First-principles data

r2SCAN+D3(BJ) predicts that the B2C2Y(101) surface (space group I4/mcm) (8.5 Å thin film) has a WF of 3.15 eV.
r2SCANh predicts that Pb7SSe4Te2 (space group C2/m) has a computed largest Eg near the Fermi energy of 1.108 eV and a computed ε(lowest unoccupied) − ε(highest occupied) of 1.108 eV.
TASK predicts that a selenium atom occupying an iodine lattice site (site 2 of 2) in strontium iodide (SrI2) (space group R-3m) (1 in every 16 substituted) has a total spin magnetic moment of the cell of 1.037 Bohr magnetons and a largest local spin magnetic moment μ_spin of 0.537 Bohr magnetons.
GGA-PBEsol predicts that a sulfur atom occupying an arsenic lattice site in As2K2Si (space group Ibam) (1 in every 12 substituted) (remark: doubtful: it relaxed to a cell whose proportions differ from the given one's by over 8%) has a substitutional energy of -0.29 eV.
r2SCAN meta-GGA predicts that a nitrogen atom occupying an oxygen lattice site (site 2 of 2) in lanthanum scandium bismuth oxide (LaScBi2O6) (space group R3) (1 in every 24 substituted) (remark: doubtful: the cell isn't fully relaxed) has a total spin magnetic moment of the cell of 1 Bohr magnetons and a largest local spin magnetic moment μ_spin of 0.592 Bohr magnetons.
GGA-PBEsol gives Ti4VO8 (space group C2/m) a near-Fermi-level density of states (DOS, window half-width ≈ 0.4 eV) of 0.441 states/eV per atom, a spin polarisation in the vicinity of the Fermi level of 23.72 % and a largest local spin magnetic moment μ_spin of 1.035 Bohr magnetons.
MACE-MPA-0 (machine-learned potential) gives a neutral yttrium monovacancy (site 2 of 3) in yttrium ruthenium iodide (Y6RuI10) (space group P-1) (34-atom simulation cell, with respect to the elemental phases) a formation energy E_f of 1.82 eV.
GGA-PBEsol gives Cr2F14Na4NiPd (space group C2/m) a crystallographic density Dx of 3.722 g/cm^3, a mean nearest-neighbour (NN) spacing of 2.004 Å, a lattice constant a of 10.38 Å, a b-axis length of 10.32 Å, a unit-cell parameter c of 7.242 Å and a ∠(a, c) of the conventional cell of 133.8 degrees.
DFT-LDA gives the (10-11) surface plane of Ti10Sn7 intermetallic (space group P-31m) (8.7 Å thin film) a computed band gap of 0.00 eV.
r2SCAN meta-GGA predicts that molybdenum zirconium oxide (MoZr3O8) (space group C222) has a near-Fermi-level density of states (DOS, window half-width ≈ 0.4 eV) of 0.248 states/eV per atom, a spin polarisation in the vicinity of the Fermi level of 99.77 % and a largest local spin magnetic moment μ_spin of 1.669 Bohr magnetons.
GGA-PBEsol gives the Cd2OS(010) surface (space group Cm) (9.7 Å thin film) a surface energy per unit area of 0.50 J/m2.
SOGGA predicts that a platinum atom occupying a nickel lattice site in ZrFeNi4 intermetallic (space group F-43m) (1 in every 16 substituted) (remark: doubtful: it includes the strain energy of another functional's geometry) has a substitutional energy of -0.43 eV.